DFT (r2SCAN) gives LaBiW2O9 (P21/c) a formation energy from the elements of -2.47 eV/atom.